Relaxed structures from a DFT study of interstitial Ge at the 30° Shockley partial in Si (Fd-3m)

They can include metastable forms and reference structures, such as a clean host or a free molecule. Learned potentials proposed many of the starting structures, and made any amorphous part.

The defect in the perfect supercell (GeSi576), relaxed in r2SCAN:
577
Lattice="20.0042 -18.8602 0 20.0042 18.8602 0 0 0 15.3993" pbc="T T T"
Si 20.004 -16.505 0.002
Si 22.225 -15.723 0.002
Si 22.22 -13.368 0.002
Si 15.564 -13.349 0.002
Si 17.786 -12.568 0.002
Si 24.441 -12.59 0.002
Si 11.114 -10.214 0.002
Si 17.783 -10.213 0.002
Si 24.432 -10.236 0.001
Si 26.653 -9.466 0.003
Si 13.336 -9.43 0.002
Si 20.005 -9.429 0.002
Si 13.336 -7.073 0.002
Si 20 -7.072 0.002
Si 26.548 -7.118 0.003
Si 8.892 -6.286 0.002
Si 15.558 -6.288 0.002
Si 22.221 -6.286 0.001
Si 8.893 -3.929 0.002
Si 15.559 -3.931 0.002
Si 22.221 -3.929 0.004
Si 28.79 -3.854 0.028
Si 35.585 -3.937 0.022
Si 4.449 -3.144 0.002
Si 11.115 -3.144 0.002
Si 17.781 -3.145 0.002
Si 24.442 -3.141 0.005
Si 4.447 -0.787 0.002
Si 11.115 -0.787 0.002
Si 17.783 -0.788 0.002
Si 24.447 -0.783 0.003
Si 37.79 -0.787 0.004
Si 31.119 -0.653 0.003
Si 0.003 -0.002 0.003
Si 6.67 -0.002 0.002
Si 13.338 -0.003 0.002
Si 20.005 -0.001 0.002
Si 26.668 0.007 0.005
Si 33.368 0.031 0.003
Si 6.669 2.354 0.002
Si 13.339 2.353 0.002
Si 20.005 2.357 0.002
Si 26.67 2.364 0.004
Si 33.353 2.381 0.001
Si 8.892 3.139 0.003
Si 15.561 3.139 0.001
Si 22.227 3.144 0.002
Si 28.892 3.151 0.001
Si 35.575 3.158 0.002
Si 8.892 5.496 0.004
Si 15.562 5.496 0.001
Si 22.228 5.501 0.001
Si 28.894 5.507 0.001
Si 11.119 6.273 0.008
Si 17.784 6.285 0.001
Si 24.45 6.289 0.002
Si 31.118 6.289 0.002
Si 11.128 8.625 0.022
Si 17.785 8.642 0.002
Si 24.451 8.646 0.001
Si 13.354 9.403 0.008
Si 20.007 9.429 0.001
Si 26.673 9.433 0.001
Si 20.009 11.787 0.001
Si 26.674 11.789 0.001
Si 15.59 12.565 0.008
Si 22.231 12.573 0.001
Si 22.232 14.93 0.002
Si 17.796 15.715 0.008
Si 28.762 -6.391 0.091
Si 31.171 -2.984 0.09
Si 18.896 -15.716 1.928
Si 18.893 -13.359 1.928
Si 25.559 -13.365 1.928
Si 14.449 -12.57 1.927
Si 21.115 -12.575 1.928
Si 14.448 -10.214 1.927
Si 21.112 -10.218 1.928
Si 27.78 -10.225 1.93
Si 10.003 -9.429 1.926
Si 16.67 -9.43 1.927
Si 23.334 -9.433 1.929
Si 10.003 -7.072 1.926
Si 16.668 -7.073 1.927
Si 23.313 -7.074 1.936
Si 12.225 -6.287 1.926
Si 18.889 -6.288 1.927
Si 32.196 -6.263 1.858
Si 5.56 -3.929 1.927
Si 12.226 -3.93 1.927
Si 18.89 -3.931 1.928
Si 25.536 -3.928 1.939
Si 7.782 -3.144 1.927
Si 14.448 -3.145 1.927
Si 21.111 -3.144 1.93
Si 34.476 -3.135 1.944
Si 1.115 -0.787 1.928
Si 7.782 -0.787 1.927
Si 14.45 -0.789 1.927
Si 21.115 -0.786 1.928
Si 27.774 -0.762 1.939
Si 34.459 -0.779 1.93
Si 3.337 -0.001 1.927
Si 10.004 -0.003 1.927
Si 16.672 -0.003 1.927
Si 23.337 0.001 1.929
Si 36.68 0.005 1.928
Si 3.335 2.355 1.927
Si 10.004 2.354 1.928
Si 16.672 2.354 1.926
Si 23.338 2.359 1.928
Si 29.999 2.383 1.936
Si 36.678 2.362 1.928
Si 5.557 3.139 1.928
Si 12.229 3.134 1.929
Si 18.894 3.142 1.927
Si 25.559 3.148 1.93
Si 32.23 3.15 1.928
Si 12.231 5.489 1.932
Si 18.895 5.499 1.926
Si 25.561 5.505 1.927
Si 32.23 5.506 1.928
Si 7.777 6.279 1.928
Si 14.454 6.274 1.931
Si 21.117 6.286 1.926
Si 27.783 6.291 1.927
Si 14.455 8.628 1.935
Si 21.118 8.644 1.926
Si 27.784 8.648 1.926
Si 10.003 9.404 1.944
Si 16.674 9.427 1.928
Si 23.34 9.431 1.926
Si 16.688 11.786 1.935
Si 23.342 11.788 1.926
Si 18.906 12.572 1.931
Si 25.563 12.575 1.926
Si 18.906 14.93 1.932
Si 21.125 15.717 1.929
Si 29.983 -7.107 1.96
Si 25.527 -6.286 1.95
Si 32.253 -3.895 1.959
Si 27.745 -3.116 2.001
Si 29.994 0.032 1.95
Si 13.338 9.438 3.845
Si 13.32 11.799 3.805
Si 15.552 12.57 3.845
Si 20.007 -16.503 3.852
Si 22.229 -15.718 3.852
Si 15.559 -13.358 3.852
Si 22.227 -13.361 3.852
Si 17.781 -12.574 3.852
Si 24.45 -12.576 3.852
Si 11.114 -10.213 3.852
Si 17.779 -10.217 3.852
Si 24.448 -10.219 3.853
Si 13.336 -9.429 3.852
Si 20.001 -9.432 3.853
Si 26.67 -9.433 3.853
Si 13.335 -7.072 3.851
Si 19.992 -7.075 3.856
Si 26.666 -7.076 3.857
Si 8.893 -6.286 3.851
Si 15.557 -6.288 3.851
Si 22.21 -6.287 3.861
Si 28.888 -6.294 3.872
Si 8.893 -3.93 3.851
Si 15.558 -3.931 3.852
Si 22.215 -3.93 3.859
Si 28.904 -3.935 3.88
Si 35.581 -3.933 3.86
Si 4.452 -3.143 3.852
Si 11.115 -3.145 3.851
Si 17.78 -3.146 3.853
Si 24.435 -3.143 3.864
Si 31.122 -3.134 3.872
Si 4.449 -0.786 3.852
Si 11.115 -0.788 3.852
Si 17.783 -0.789 3.851
Si 24.447 -0.784 3.855
Si 31.119 -0.778 3.857
Si 37.79 -0.786 3.853
Si 0.004 0 3.852
Si 6.671 -0.001 3.852
Si 13.339 -0.006 3.852
Si 20.004 -0.001 3.853
Si 26.667 0.014 3.864
Si 33.342 0.004 3.853
Si 13.34 2.35 3.853
Si 6.67 2.355 3.852
Si 20.005 2.356 3.851
Si 26.668 2.369 3.859
Si 33.341 2.361 3.853
Si 8.893 3.14 3.852
Si 15.562 3.136 3.853
Si 22.227 3.144 3.852
Si 35.564 3.145 3.852
Si 28.889 3.16 3.86
Si 8.893 5.497 3.853
Si 15.564 5.491 3.853
Si 22.229 5.501 3.851
Si 28.892 5.514 3.856
Si 11.119 6.274 3.857
Si 17.785 6.284 3.851
Si 24.45 6.289 3.852
Si 31.118 6.291 3.853
Si 11.124 8.628 3.86
Si 17.786 8.641 3.851
Si 24.451 8.646 3.851
Si 20.008 9.429 3.851
Si 26.673 9.433 3.851
Si 20.015 11.786 3.853
Si 26.675 11.79 3.85
Si 22.235 12.574 3.853
Si 22.235 14.931 3.853
Si 17.795 15.716 3.857
Si 32.234 -6.29 5.749
Si 18.894 -15.717 5.777
Si 18.893 -13.36 5.777
Si 25.563 -13.361 5.777
Si 14.447 -12.573 5.777
Si 21.115 -12.575 5.777
Si 14.446 -10.216 5.777
Si 21.114 -10.217 5.777
Si 27.786 -10.218 5.777
Si 10.002 -9.428 5.777
Si 16.668 -9.431 5.777
Si 23.336 -9.431 5.777
Si 10.002 -7.072 5.776
Si 16.663 -7.074 5.778
Si 23.331 -7.074 5.779
Si 30.011 -7.074 5.783
Si 12.224 -6.287 5.776
Si 18.883 -6.288 5.779
Si 25.554 -6.288 5.779
Si 5.563 -3.928 5.776
Si 12.225 -3.93 5.776
Si 18.888 -3.931 5.779
Si 25.56 -3.93 5.781
Si 32.232 -3.933 5.783
Si 7.784 -3.144 5.776
Si 14.447 -3.147 5.776
Si 21.109 -3.143 5.783
Si 27.784 -3.144 5.794
Si 34.456 -3.145 5.777
Si 1.116 -0.786 5.777
Si 7.783 -0.787 5.777
Si 14.45 -0.791 5.776
Si 21.114 -0.786 5.778
Si 27.784 -0.784 5.781
Si 34.454 -0.786 5.777
Si 3.337 0 5.777
Si 10.005 -0.002 5.777
Si 16.672 -0.006 5.776
Si 23.336 0.001 5.78
Si 30.005 0.007 5.779
Si 36.677 0 5.777
Si 16.674 2.349 5.775
Si 3.337 2.357 5.777
Si 10.005 2.354 5.777
Si 23.337 2.359 5.778
Si 30.005 2.365 5.779
Si 36.676 2.357 5.777
Si 5.559 3.142 5.777
Si 12.229 3.135 5.778
Si 18.894 3.141 5.776
Si 32.229 3.146 5.777
Si 25.558 3.15 5.782
Si 12.231 5.49 5.778
Si 18.896 5.498 5.775
Si 25.56 5.506 5.779
Si 32.229 5.503 5.777
Si 7.781 6.285 5.777
Si 14.45 6.284 5.773
Si 21.118 6.286 5.775
Si 27.78 6.296 5.779
Si 14.449 8.644 5.767
Si 21.12 8.643 5.775
Si 27.783 8.651 5.777
Si 10.005 9.427 5.777
Si 16.672 9.429 5.774
Si 23.341 9.432 5.775
Si 16.671 11.787 5.767
Si 23.347 11.789 5.775
Si 18.896 12.573 5.772
Si 25.567 12.575 5.775
Si 18.905 14.93 5.778
Si 21.125 15.717 5.778
Si 20.006 -16.503 7.701
Si 22.229 -15.717 7.701
Si 15.559 -13.359 7.701
Si 22.228 -13.36 7.701
Si 17.781 -12.574 7.701
Si 24.451 -12.575 7.701
Si 11.113 -10.214 7.701
Si 17.78 -10.217 7.701
Si 24.45 -10.217 7.701
Si 13.335 -9.43 7.701
Si 20.002 -9.431 7.701
Si 26.672 -9.431 7.701
Si 13.333 -7.073 7.702
Si 19.997 -7.074 7.701
Si 26.671 -7.073 7.701
Si 8.893 -6.286 7.702
Si 15.553 -6.288 7.702
Si 22.218 -6.287 7.7
Si 28.894 -6.286 7.698
Si 8.893 -3.929 7.702
Si 15.556 -3.932 7.702
Si 22.226 -3.93 7.704
Si 28.894 -3.928 7.719
Si 35.571 -3.929 7.699
Si 4.453 -3.143 7.701
Si 11.115 -3.145 7.702
Si 17.776 -3.146 7.702
Si 24.451 -3.144 7.707
Si 31.117 -3.143 7.698
Si 4.449 -0.786 7.701
Si 11.116 -0.788 7.701
Si 17.782 -0.789 7.702
Si 24.45 -0.786 7.703
Si 31.117 -0.784 7.701
Si 37.79 -0.786 7.701
Si 0.004 0 7.701
Si 6.671 -0.001 7.701
Si 13.339 -0.007 7.701
Si 20.003 0 7.702
Si 26.673 -0.001 7.707
Si 33.341 0.001 7.701
Si 13.341 2.348 7.7
Si 6.671 2.356 7.701
Si 20.004 2.357 7.702
Si 26.672 2.359 7.704
Si 33.341 2.359 7.701
Si 8.893 3.141 7.701
Si 15.563 3.135 7.698
Si 22.226 3.144 7.702
Si 35.564 3.144 7.701
Si 28.892 3.152 7.7
Si 8.893 5.498 7.701
Si 15.565 5.491 7.693
Si 22.228 5.502 7.701
Si 28.893 5.508 7.7
Si 11.117 6.28 7.7
Si 17.785 6.284 7.699
Si 24.448 6.292 7.702
Si 31.117 6.289 7.701
Si 11.117 8.637 7.699
Si 17.786 8.641 7.696
Si 24.451 8.648 7.701
Si 13.339 9.427 7.693
Si 20.009 9.429 7.698
Si 26.672 9.436 7.702
Si 13.339 11.786 7.673
Si 20.015 11.786 7.692
Si 26.675 11.791 7.702
Si 15.563 12.573 7.693
Si 22.236 12.574 7.697
Si 22.238 14.931 7.7
Si 17.79 15.717 7.7
Si 18.895 -15.717 9.626
Si 18.893 -13.36 9.626
Si 25.562 -13.362 9.626
Si 14.447 -12.572 9.626
Si 21.115 -12.575 9.626
Si 14.446 -10.216 9.626
Si 21.114 -10.217 9.626
Si 27.784 -10.22 9.625
Si 10.002 -9.428 9.626
Si 16.669 -9.431 9.626
Si 23.336 -9.431 9.625
Si 10.002 -7.071 9.627
Si 16.665 -7.074 9.625
Si 23.328 -7.074 9.622
Si 30.004 -7.082 9.61
Si 12.224 -6.287 9.627
Si 18.885 -6.288 9.624
Si 25.547 -6.285 9.619
Si 32.224 -6.283 9.587
Si 5.561 -3.929 9.627
Si 12.225 -3.93 9.627
Si 18.888 -3.931 9.625
Si 25.566 -3.928 9.63
Si 32.237 -3.924 9.611
Si 7.783 -3.144 9.627
Si 14.447 -3.146 9.628
Si 21.109 -3.143 9.624
Si 34.459 -3.142 9.622
Si 1.116 -0.785 9.625
Si 7.782 -0.788 9.626
Si 14.449 -0.789 9.627
Si 21.114 -0.786 9.626
Si 27.784 -0.791 9.63
Si 34.456 -0.784 9.625
Si 3.338 0 9.626
Si 10.004 -0.003 9.626
Si 16.671 -0.003 9.626
Si 23.336 0.001 9.626
Si 30 0.013 9.619
Si 36.678 0.001 9.625
Si 3.337 2.357 9.626
Si 10.004 2.353 9.626
Si 16.672 2.354 9.625
Si 23.338 2.359 9.626
Si 30.003 2.368 9.622
Si 36.676 2.358 9.626
Si 5.559 3.142 9.626
Si 12.229 3.133 9.623
Si 18.894 3.142 9.626
Si 32.229 3.146 9.625
Si 25.558 3.15 9.624
Si 12.231 5.487 9.62
Si 18.895 5.499 9.625
Si 25.56 5.507 9.624
Si 32.229 5.503 9.626
Si 7.781 6.283 9.626
Si 14.455 6.27 9.617
Si 21.117 6.287 9.626
Si 27.781 6.295 9.624
Si 14.458 8.624 9.608
Si 21.118 8.644 9.624
Si 27.783 8.65 9.625
Si 10.004 9.422 9.622
Si 16.677 9.426 9.621
Si 23.34 9.432 9.626
Si 16.693 11.785 9.608
Si 23.342 11.789 9.625
Si 18.911 12.573 9.616
Si 25.564 12.575 9.626
Si 18.908 14.93 9.62
Si 21.127 15.718 9.623
Si 27.796 -3.152 9.657
Si 13.401 11.742 11.442
Si 26.669 -9.437 11.548
Si 19.994 -7.074 11.548
Si 26.654 -7.081 11.537
Si 22.212 -6.287 11.544
Si 28.873 -6.304 11.519
Si 22.217 -3.93 11.547
Si 35.588 -3.929 11.535
Si 24.437 -3.143 11.544
Si 31.127 -3.117 11.52
Si 24.448 -0.784 11.55
Si 31.119 -0.765 11.537
Si 37.791 -0.785 11.55
Si 26.668 0.013 11.544
Si 33.346 0.006 11.548
Si 26.669 2.368 11.547
Si 15.562 3.138 11.55
Si 28.89 3.158 11.544
Si 15.563 5.494 11.547
Si 28.893 5.512 11.548
Si 11.12 6.268 11.545
Si 17.784 6.284 11.549
Si 31.118 6.291 11.55
Si 11.122 8.62 11.536
Si 17.786 8.641 11.548
Si 13.35 9.393 11.533
Si 20.008 9.429 11.549
Si 20.012 11.786 11.547
Si 15.598 12.573 11.533
Si 22.232 12.574 11.55
Si 17.801 15.717 11.545
Si 20.007 -16.503 11.55
Si 22.229 -15.719 11.551
Si 15.56 -13.357 11.55
Si 22.226 -13.362 11.55
Si 17.782 -12.573 11.551
Si 24.449 -12.578 11.551
Si 11.114 -10.213 11.551
Si 17.78 -10.216 11.55
Si 24.447 -10.221 11.55
Si 13.336 -9.429 11.551
Si 20.002 -9.431 11.55
Si 13.335 -7.072 11.551
Si 8.892 -6.286 11.552
Si 15.557 -6.288 11.551
Si 8.893 -3.929 11.552
Si 15.559 -3.931 11.552
Si 28.917 -3.945 11.594
Si 4.449 -3.143 11.551
Si 11.115 -3.144 11.552
Si 17.781 -3.145 11.551
Si 4.447 -0.787 11.551
Si 11.115 -0.788 11.552
Si 17.782 -0.788 11.551
Si 0.004 0 11.55
Si 6.67 -0.002 11.551
Si 13.338 -0.004 11.552
Si 20.004 -0.001 11.551
Si 6.669 2.354 11.551
Si 13.339 2.353 11.551
Si 20.005 2.357 11.551
Si 33.344 2.363 11.55
Si 8.892 3.138 11.551
Si 22.227 3.144 11.551
Si 35.566 3.147 11.551
Si 8.892 5.495 11.55
Si 22.228 5.501 11.551
Si 24.45 6.289 11.551
Si 24.451 8.646 11.551
Si 26.672 9.433 11.551
Si 26.674 11.789 11.551
Si 22.232 14.931 11.551
Si 29.96 -7.17 13.397
Si 32.375 -6.389 13.405
Si 32.305 -3.853 13.398
Si 18.899 -15.712 13.476
Si 18.895 -13.356 13.475
Si 25.555 -13.371 13.476
Si 14.449 -12.57 13.475
Si 21.117 -12.574 13.475
Si 14.448 -10.214 13.476
Si 21.113 -10.217 13.475
Si 27.768 -10.239 13.474
Si 10.002 -9.429 13.476
Si 16.67 -9.43 13.476
Si 23.335 -9.432 13.473
Si 10.003 -7.072 13.476
Si 16.668 -7.073 13.476
Si 23.319 -7.074 13.467
Si 12.225 -6.287 13.476
Si 18.89 -6.287 13.476
Si 25.533 -6.282 13.453
Si 5.56 -3.929 13.476
Si 12.226 -3.93 13.476
Si 18.891 -3.93 13.476
Si 25.538 -3.923 13.471
Si 7.782 -3.144 13.476
Si 14.448 -3.145 13.476
Si 21.113 -3.143 13.476
Si 27.747 -3.117 13.469
Si 34.536 -3.117 13.48
Si 1.113 -0.788 13.476
Si 7.781 -0.787 13.476
Si 14.449 -0.789 13.476
Si 21.115 -0.786 13.476
Si 27.77 -0.765 13.471
Si 34.467 -0.763 13.474
Si 3.335 -0.003 13.476
Si 10.004 -0.002 13.476
Si 16.672 -0.003 13.476
Si 23.338 0.001 13.476
Si 29.993 0.026 13.453
Si 36.688 0.012 13.477
Si 3.332 2.352 13.476
Si 10.004 2.355 13.476
Si 16.672 2.354 13.476
Si 23.338 2.358 13.476
Si 30.001 2.378 13.467
Si 36.682 2.368 13.476
Si 5.555 3.134 13.476
Si 12.228 3.138 13.476
Si 18.894 3.142 13.476
Si 25.56 3.147 13.476
Si 32.23 3.15 13.474
Si 12.229 5.495 13.477
Si 18.895 5.499 13.475
Si 25.561 5.504 13.476
Si 32.23 5.506 13.475
Si 7.773 6.269 13.477
Si 14.453 6.278 13.472
Si 21.117 6.286 13.475
Si 27.783 6.291 13.475
Si 14.456 8.634 13.472
Si 21.118 8.644 13.475
Si 27.784 8.648 13.476
Si 10.006 9.341 13.48
Si 16.676 9.426 13.473
Si 23.34 9.431 13.476
Si 16.682 11.783 13.472
Si 23.342 11.788 13.475
Si 18.902 12.572 13.472
Si 25.563 12.575 13.476
Si 18.899 14.929 13.477
Si 21.12 15.715 13.476
Ge 30.637 -5.162 14.567
Si 13.385 11.753 15.393
